Calculated properties

PdPtNi2 (space group P2/m); GGA-PBEsol; density of states within about 0.2 eV of the Fermi level 1.550 states/eV per atom; mean Fermi velocity 2.585 10⁵ m/s; spin polarisation near the Fermi level -67.36 %; largest spin moment on one atom 0.813 μB